Computed values

detailed balance with unit sticking on rev-vdW-DF2 run on CH₂CHCCH_ads on molybdenum (111) (remark: this method missed its lab check on binding energies) finished: log10 of the desorption rate constant in s⁻¹ (200 °C) = -24.8, log10 of the desorption rate constant in s⁻¹ (300 °C) = -17.1, log10 of the desorption rate constant in s⁻¹ (400 °C) = -11.8
harmonic transition-state theory on rev-vdW-DF2 run on the reaction CH3CHCHC* → CH3CCHC* + H* on Rh(111) (remark: this method missed its lab check on barriers) finished: log10 of the forward rate constant in s⁻¹ (200 °C) = 8.6, log10 of the forward rate constant in s⁻¹ (300 °C) = 9.4, log10 of the forward rate constant in s⁻¹ (400 °C) = 10.0, log10 of the backward rate constant in s⁻¹ (300 °C, per site at unit coverages) = 8.1
r2SCAN+rVV10 run on shorted metal-ferroelectric-metal structure of Pca2_1 Hf₀.₅Zr₀.₅O₂(111) with Ru(0001) as top and bottom electrodes, 6 cation planes thick, ordered alloy, hcp Ru strained to fit the film, abrupt single-domain model, polarization counted from cubic fluorite, polarized from bottom to top, with one added O atom in the top electrode, one per 45 Å², neutral cell, planes counted from the interface that the polarization points away from (remark: not checked against measurements) finished: density of states at the Fermi level in cation plane 1 = 0.089 per eV per cation, density of states at the Fermi level in cation plane 2 = 0.0052 per eV per cation, density of states at the Fermi level in cation plane 3 = 0.00026 per eV per cation, density of states at the Fermi level in cation plane 4 = 0.00029 per eV per cation, density of states at the Fermi level in cation plane 5 = 0.0054 per eV per cation, density of states at the Fermi level in cation plane 6 = 0.11 per eV per cation
HSE06+rVV10 on r2SCAN+rVV10 geometries run on Au adatom on a free-standing 1H-WS₂ monolayer with a nearest-neighbour S divacancy in the top layer (remark: the same calculation in r2SCAN+rVV10 missed its lab check) finished: binding energy (at its deepest site, against the free atom, positive if bound) = 3.11 eV, energy relative to the free atom (at the transition state for passing through) = 2.65 eV, energy relative to an adatom on the pristine sheet (at its deepest site) = -2.38 eV, energy relative to an adatom on the pristine sheet (at the transition state for passing through) = 3.38 eV
HSE06 hybrid DFT run on tetragonal (P42/nmc) phase of Hf₀.₅Zr₀.₅O₂ doped with Yb on 6.25% of cation sites, with 1.56% of the O sites vacant for charge compensation, unstressed, disorder represented by a single Hf₁₅Zr₁₅Yb₂O₆₃ quasirandom cell (remark: the same calculation in r2SCAN+rVV10 missed its lab check) finished: mean static permittivity (at fixed strain) = 49.9, lowest principal static permittivity (at fixed strain) = 20.3, middle principal static permittivity (at fixed strain) = 58.0, highest principal static permittivity (at fixed strain) = 71.4
r2SCAN meta-GGA run on self-trapped holes (a peroxide at charge +2) in amorphous In-Ga-Zn oxide (In:Ga:Zn = 1:1:2), on atoms within a few Å of an O site at the top of the valence band, originally bonded to Zn at 1.88 Å, Zn at 1.90 Å, Zn at 1.91 Å (remark: a learned potential made the glass; not checked against measurements, and a related check on crystals missed; one site in one model; includes a lasting rearrangement of the glass; the holes would rather be in the valence band) finished: transition level below conduction band (+2/0) = 1.61 eV, transition level above valence band (+2/0) = -0.26 eV
HSE06 on r2SCAN geometries run on amorphous In-Ga-Zn-O (In:Ga:Zn = 1:2:1), Ga atom (bonded to 6 O; to 5 O without the defect; 3.80 Å from the defect) at an O vacancy holding one H (charge +1; as H on metal; the missing O was bonded to 1 In, 1 Ga and 1 Zn; nearest metals Ga at 1.8 Å, In at 2.1 Å, Zn at 2.5 Å, Ga at 2.8 Å and Zn at 3.4 Å) (remark: such values missed their lab check; a learned potential made the glass) finished: quadrupole coupling C_Q of ⁷¹Ga = 4.5 MHz
r2SCAN+rVV10 run on bare W(110), reaction Mo(NtBu)2(NMe2)2 → Mo(NtBu)(NMe2)2* + NtBu* (Mo(NtBu)2(NMe2)2 = bis(tert-butylimido)bis(dimethylamido)molybdenum) at a full inhibitor layer of aniline (bound by aniline → C6H6N* + ½ H2; 2.0 per nm²), 1.48 nm² cell (remark: an unconfirmed saddle) finished: Bader charge of the reacting W atom at the transition state = 0.62 e, Bader charge of the reacting Mo atom at the transition state = 1.77 e, Bader charge of the reacting N atom at the transition state = -1.24 e
ωB97X-D3(BJ) run on gas-phase oxidative addition Rh(C2H4)(acac) + NH3 → RhH(C2H4)(acac)(NH2), acac: acetylacetonate finished: Hirshfeld charge on the Rh in the first reactant = 0.33 e, N-H distance (reacting bond in the second reactant) = 1.01 Å, N-H Mayer bond order (reacting bond in the second reactant) = 1.00, Hirshfeld charge on the N in the second reactant = -0.33 e
RPBE run on a 4-atom W cluster on Ir(111), unreacted with the surface (remark: the same calculation in r2SCAN+rVV10 missed its lab check) finished: energy of the heaped or upright form less the flat-lying form = 0.68 eV
transition-state theory on r2SCAN+rVV10 run on TiN(100) (clean surface), reaction Ru(tmm)(CO)3 → Ru(tmm)(CO)2* + CO* (Ru(tmm)(CO)3 = tricarbonyl(trimethylenemethane)ruthenium) at a full inhibitor layer of methanethiol (bound by MeSH → CH3S* + ½ H2; 6.2 per nm²), lateral cell area 1.78 nm², under 10 Pa of gas (remark: not checked against measurements; from a constrained structure, not a true saddle; with estimated vibrations) finished: log10 of the prefactor of the reaction from the adsorbed state in s⁻¹ (250 °C) = 11.3, log10 of the rate constant of the reaction from the adsorbed state in s⁻¹ (250 °C) = -3.7
PBEsol on r2SCAN geometries run on Cu_i in amorphous As₂Se₃, q = -1, E_F = E_g/2 above the VBM, average of the lowest-energy sites of all cells (remark: not checked against measurements; a learned potential made the glass; the guest binds to a flaw of the glass in some cells) finished: solution energy (against bulk Cu) = -0.20 eV, solution energy (against a free Cu atom) = -4.27 eV
r2SCAN meta-GGA run on wurtzite BeO (space group P6₃mc, #186), complex formed by F at the O position and an O vacancy, charge state +1 finished: Bader charge of Be (one atom 1.2 Å from the defect's centre) = 0.37 e, Bader charge of Be (one atom 1.9 Å from the defect's centre) = 1.73 e, Bader charge of Be (mean over 2 atoms 2.1 Å from the defect's centre) = 1.65 e, Bader charge of O (mean over 4 atoms 2.3 Å from the defect's centre) = -1.73 e, Bader charge of Be (mean over 2 atoms 2.7 Å from the defect's centre) = 1.73 e, Bader charge of Be (one atom 2.9 Å from the defect's centre) = 1.66 e
rev-vdW-DF2 run on the reaction SiCl2* → SiCl* + Cl* on Si-terminated PtSi(011) (axes b < a < c) (remark: this method missed its lab check) finished: activation barrier from the adsorbed reactant = 0.37 eV, energy of the transition state relative to the gas-phase reactant = -1.75 eV
HSE06 hybrid DFT run on diamond cubic Si (space group Fd3̄m, #227), In-vacancy complex, charge -2, spin 1/2, about C2h symmetry, nucleus: Si with 3 Si at 2.34 to 2.39 Å and 1 In at 2.83 Å, with the most spin, mean of 4 alike (remark: the isotropic part lacks core polarization) finished: principal ²⁹Si hyperfine value (smallest in size) = -153 MHz, principal ²⁹Si hyperfine value (middle in size) = -154 MHz, principal ²⁹Si hyperfine value (largest in size) = -206 MHz
HSE06 hybrid DFT run on O vacancy near the interface of HfO₂ on SiO₂ on Si(001), 0.8 Å into the amorphous SiO2 from interface 3, the second interface of SiO2 with HfO2, total charge +1, reaction: H in the O vacancy → the vacancy + H on a nearby anion (remark: one path at one site in one model; not checked against measurements) finished: forward barrier = 1.92 eV